{"compound": "SiSBr2", "space_group": "C2/m", "method": "DFT (PBE)", "remark": "doubtful: it includes the strain energy of another functional's geometry", "heat of formation [eV/atom]": -0.11}